DFT results

- gamma-TiH (space group P4$_{2}$/mmc), 5 GPa: LDA a-axis lattice constant 2.842 angstrom, lattice parameter c 4.511 angstrom, calculated density 4.454 g/cc, mean NN distance 1.814 angstrom, shortest Ti nearest-neighbour distance 1.814 angstrom, maximum distance from Ti to its first-shell neighbors 1.814 angstrom
- t-ZrO$_{2}$, (001) in-plane biaxial strain of -0.5%: rigid-ion Morse (force field) (remark: doubtful) E$_{strained}$ − E$_{unstrained}$ 1.315 meV atom⁻¹, mean in-plane stress (negative in compression) -3.842 GPa
- Cs$_{2}$TaNbS$_{6}$ (space group Fm$\bar{3}$m): RPBE cell volume per atom 24.9 Å^3/atom
- CdGaAlSe$_{4}$ (space group I$\bar{4}$): GGA-PBEsol cell volume per atom 25.3 Å^3/atom